We ran DFT-HSE06 on a Sb substitutional on Ge (site 2 of 2) in Pd2Ge (space group P31m) (on 1 of 9 sublattice sites) and found that its density of states within about 0.4 eV of the Fermi level is 0.156 states/eV per atom.

When a neutral S-on-Se antisite defect (site 5 of 7) in Hf2Ti2SSe7 (space group P3m1) (36 atoms/cell) is calculated with r2SCAN+D3(BJ), the density of states within about 0.4 eV of the Fermi level is 0.187 states/eV per atom.

When a neutral B interstitial in SrPd4Si2 (space group P42/mnm) (28-atom cell) is calculated with vdW-DF3-opt1, the density of states within about 0.4 eV of the Fermi level is 0.447 states/eV per atom.

When a Cl substitutional on S (site 3 of 6) in TiSn3S6Te2 (space group P3m1) (on 1 of 24 sublattice sites) is calculated with r2SCAN+D3(BJ) (remark: doubtful), the density of states within about 0.4 eV of the Fermi level is 0.327 states/eV per atom.

We ran SG4 on an Ag substitutional on Cu in MgCu2In (space group P6_3/mmc) (on 1 of 12 sublattice sites) and found that its density of states within about 0.4 eV of the Fermi level is 0.286 states/eV per atom.

When MgPd5AlGa (space group Fmm2) is calculated with AM05, the density of states within about 0.4 eV of the Fermi level is 0.350 states/eV per atom.

When a neutral Mo-on-Co antisite defect (site 1 of 6) in NbWMo2Co12 (space group Imm2) (32 atoms/cell) is calculated with DFT-PBEsol, the density of states within about 0.4 eV of the Fermi level is 0.965 states/eV per atom, the spin polarisation near the Fermi level is -0.72 %, the net spin moment of the cell is 1.911 μB and the largest spin moment on one atom is 0.170 μB.

When a Co substitutional on Fe in FeAl3Si2 (space group I4cm) (on 1 of 4 sublattice sites) is calculated with DFT-r2SCAN, the density of states within about 0.4 eV of the Fermi level is 0.231 states/eV per atom.

We ran DFT-r2SCAN on Sc2HfRh9 (space group P4/mmm) and found that its density of states within about 0.4 eV of the Fermi level is 0.852 states/eV per atom.

We ran DFT-r2SCAN on TaW7 (space group Pm-3) and found that its density of states within about 0.4 eV of the Fermi level is 0.526 states/eV per atom.

When SrCoNiP2 (space group I-4m2) is calculated with DFT-HSE06, the density of states within about 0.4 eV of the Fermi level is 0.342 states/eV per atom, the spin polarisation near the Fermi level is 14.78 % and the largest spin moment on one atom is 1.448 μB.

When an Ag substitutional on Cr in CrIr3 (space group Pm-3m) (on 1 of 8 sublattice sites) is calculated with DFT-r2SCAN, the density of states within about 0.4 eV of the Fermi level is 0.765 states/eV per atom, the spin polarisation near the Fermi level is 23.54 %, the net spin moment of the cell is 8.169 μB and the largest spin moment on one atom is 2.431 μB.